YCu2Ga3 [P6/mmm] by r2SCAN meta-GGA => lightness in the CIE L*a*b* color space 83, color coordinate a* 1, CIELAB b* 5, C* (CIELAB color) 5
orthorhombic YAl [Cmcm] by r2SCAN meta-GGA => width of the hyperbolic region 0.00 eV, interband ε2 averaged over 800–2500 nm 25
tetragonal Rb2HgPdBr6 [I4/mmm] by HSE06 hybrid DFT => calculated band gap 1.51 eV
hexagonal Sc6FeGa2 [P-62m] by r2SCAN meta-GGA => lightness in the CIE L*a*b* color space 72, color coordinate a* 4, CIELAB b* 1, C* (CIELAB color) 4
orthorhombic Rb2VAs2 [Ibam] by r2SCAN+rVV10 shifted to the HSE06 gap => calculated absorption onset relative to the band gap 0.00 eV, direct absorption onset at α = 10 μm⁻¹ 0.82 eV, direct-transition absorption coefficient α(589 nm) 3.1 per μm, maximum theoretical PV efficiency for a 0.5-micrometer-thick absorber (direct absorption only) 24.0 %
BaOsO5 [Imm2] by r2SCAN meta-GGA => avg. Bader charge (Ba) 1.72 e, avg. Bader charge (Os) 2.91 e, avg. Bader charge (O) -0.93 e
orthorhombic BaSc2O4 [Pnma] by r2SCAN meta-GGA => ⟨V_Bader⟩(Ba) 20.6 Å³, ⟨V_Bader⟩(Sc) 8.7 Å³, ⟨V_Bader⟩(O) 13.9 Å³
tetragonal ScRu2Si2 [I4/mmm] by r2SCAN meta-GGA => reflectivity (450 nm) 40 %, reflectivity (550 nm) 48 %, reflectivity (633 nm) 47 %, reflectivity (650 nm) 47 %